Simulation summary

formula	space group	method	result
IrAl2	Cmcm	DFT-r2SCAN	volume-normalised absorption cross-section of a small spherical particle in water over 400–700 nm 13 μm²/μm³; volume-normalised absorption cross-section of a small spherical particle in water over 700–1350 nm 5.5 μm²/μm³
BiMnS2Cl	Pnma	DFT-r2SCAN	Mn-projected spin moment magnitude from a calculation with spin-orbit coupling 4.34 μ_B
C14H16O	P-1	r2SCAN+rVV10	density-of-states mass of conduction electrons 7.8 mₑ; effective density of states in the conduction band at 300 K 5.5e+20 cm^-3; energy separation to the next conduction band 0.18 eV; effective mass (holes) 9.8 mₑ; hole DOS effective mass 12 mₑ; NV (300 K) 1e+21 cm^-3
Rb2TaBr4F2	C2/m	r2SCAN+rVV10	energy separation to the next valence band of the same spin 2.07 eV